According to r²SCAN+rVV10, a (12-32)-oriented W5Mo surface (P-3m1, trigonal) has a vacuum work function of 4.35 eV.

At the PBEsol level, a (211)-oriented Ru2NbGe surface (Fm-3m, cubic) shows a vacuum work function of 4.18 eV.

According to r2SCAN, a (0001)-oriented BiScGaO4 surface (R-3m, rhombohedral) has a vacuum work function of 1.88 eV.

According to r2SCAN, a (103)-oriented CuAl2-type Ta2Ni surface (non-spin-polarized) has a vacuum work function of 4.16 eV.

At the r2SCAN level, the (111) surface of Ca3WN3 (Cmcm) shows a vacuum work function of 2.61 eV.

According to r2SCAN, a (100)-oriented half-Heusler YNiBi surface (F-43m, cubic) (non-spin-polarized) has a vacuum work function of 3.41 eV.

According to r2SCAN, the (20-1) surface of NiCu4Al5 (C2/m) (no spin) has a vacuum work function of 4.46 eV.

According to PBEsol, a (0001)-oriented CrTc2C2 surface (P63/mmc, hexagonal) (non-spin-polarized) has a vacuum work function of 4.40 eV.

At the LDA level, a (103)-oriented ordered SnSb0.5As1.5 surface (Immm, orthorhombic) shows a vacuum work function of 4.42 eV.

According to r²SCAN+rVV10, a (215)-oriented ordered Cs0.5Na3.5Br surface (P4/mmm, tetragonal) has a vacuum work function of 2.21 eV.

According to r2SCAN, a (10-10)-oriented La4InO3 surface (P63/mmc, hexagonal) has a vacuum work function of 2.76 eV.

According to r²SCAN+rVV10, the (20-21) surface of Rh3InBi2 (P6/mmm) has a vacuum work function of 4.42 eV.

According to r2SCAN, a (2-1-13)-oriented V3ON surface (R-3, rhombohedral) has a vacuum work function of 3.90 eV.

At the r2SCAN level, a (10-10)-oriented NbW3 surface (R-3m, rhombohedral) shows a vacuum work function of 4.09 eV.

At the r²SCAN+rVV10 level, a (017)-oriented BaBe8As2P4 surface (Immm, orthorhombic) shows a vacuum work function of 3.77 eV.

At the r2SCAN level, a (01-15)-oriented BiGaO2 surface (R-3m, rhombohedral) shows a vacuum work function of 3.81 eV.

According to r2SCAN, a (100)-oriented Cu2SbTeSe2 surface (Imm2, orthorhombic) has a vacuum work function of 4.93 eV.

At the r2SCAN level, a (01-12)-oriented TiWRe2 surface (R-3m, rhombohedral) shows a vacuum work function of 4.06 eV.

At the r²SCAN+rVV10 level, a (041)-oriented YGe3 surface (Cmcm, orthorhombic) shows a vacuum work function of 4.34 eV.

According to PBEsol, a (211)-oriented Y2RhAg surface (Fm-3m, cubic) has a vacuum work function of 3.23 eV.

At the PBEsol level, the (10-10) surface of InSn4 (P6/mmm) shows a vacuum work function of 4.10 eV.

At the r2SCAN level, a (331)-oriented Heusler Co2FeSn surface (Fm-3m, cubic) shows a vacuum work function of 4.29 eV.

According to r2SCAN, a (011)-oriented Cu6Be2Si3 surface (Ibam, orthorhombic) has a vacuum work function of 4.83 eV.

According to r2SCAN, the (112) surface of NiAlSi (P4/nmm) (no spin) has a vacuum work function of 4.79 eV.

According to PBEsol, a (001)-oriented V2Mo3H surface (I-4m2, tetragonal) has a vacuum work function of 4.35 eV.

According to r2SCAN, a (111)-oriented TaMo3 surface (P4/nmm, tetragonal) has a vacuum work function of 4.37 eV.

According to r2SCAN, a (110)-oriented RuBeSi surface (I4mm, tetragonal) has a vacuum work function of 4.47 eV.

At the r²SCAN+rVV10 level, a (0001)-oriented Bi3Se4 surface (R-3m, rhombohedral) shows a vacuum work function of 4.68 eV.

At the r2SCAN level, a (110)-oriented ReRuOs surface (Cmcm, orthorhombic) shows a vacuum work function of 4.80 eV.

At the r2SCAN level, a (21-31)-oriented BaPt3Zn2 surface (P6/mmm, hexagonal) shows a vacuum work function of 3.58 eV.

At the r2SCAN level, a (111)-oriented Rh3Ga3Ge4 surface (Im-3m, cubic) shows a vacuum work function of 4.48 eV.

At the r2SCAN level, a (0001)-oriented AgZn3 surface (P63/mmc, hexagonal) shows a vacuum work function of 4.60 eV.